Calculations on a W antisite on the La site in lanthanum tungsten oxide (La6WO12) in No. 148 (under the most favorable growth conditions for the defect) with r2SCAN with HSE06 band edges yield a formation energy (charge +3, Fermi level at VBM) of -7.89 eV, a formation energy (charge +2, Fermi level at VBM) of -4.64 eV, a formation energy (charge +1, Fermi level at VBM) of -1.03 eV, a formation energy (charge 0, Fermi level at VBM) of 2.78 eV, a formation energy (charge -2, Fermi level at VBM) of 12.08 eV and a formation energy (charge -3, Fermi level at VBM) of 16.38 eV. With r2SCAN with HSE06 band edges, we obtain for a La-for-Ba substitution in barium indium gallium oxide (Ba2InGaO5) in No. 74 (under the most favorable growth conditions for the defect) (remark: further charges may be stable) a formation energy for EF in the middle of the band gap of -0.25 eV. With r2SCAN shifted to the HSE06 gap, we obtain for BaIrO5 in P-1 an absorption coefficient at 589 nm from direct transitions of 30 per μm. Calculations on tantalum manganese boride (Ta2MnB2) in No. 71 with r2SCAN + spin-orbit coupling yield a μ_orb of Mn (spins ∥ c) of 0.026 μ_B.